## NiAs-type MnSb [P63/mmc]
PBEsol results
average DOS within approximately ±0.2 eV of the Fermi level: 0.739 states/eV per atom
spin polarisation in the vicinity of the Fermi level: -25.14 %
highest spin magnetic moment among all atomic sites: 2.900 μB
experimental value: ordered moment = 3.3 μB (NiAs type, powder, for Mn, 293 K, magnetic form factor extrapolated to zero scattering vector, neutron diffraction)

## NiAuSn8 [C222], +2.4% biaxial strain in the (100) plane
PBEsol results
a: 6.307 Å
lattice constant b: 11.70 Å
cell parameter along the c axis: 6.582 Å
crystallographic density D$_x$: 8.240 g/cm^3
mean nearest-neighbour distance: 2.732 Å
smallest first-neighbour distance of nickel: 2.695 Å